{"compound": "orthorhombic SrMg6Ni6", "space_group": "Immm", "method": "DFT (r2SCAN)", "Sr 4d contribution to N(E_F) in states per eV per Sr atom": 0.64, "Ni 3d contribution to N(E_F) in states per eV per Ni atom": 0.66}
{"compound": "hexagonal PdAg2Zn6", "space_group": "P-62m", "method": "DFT (r2SCAN)", "Pd 4d contribution to N(E_F) in states per eV per Pd atom": 0.29, "Ag 4d contribution to N(E_F) in states per eV per Ag atom": 0.048, "Zn 3d contribution to N(E_F) in states per eV per Zn atom": 0.007}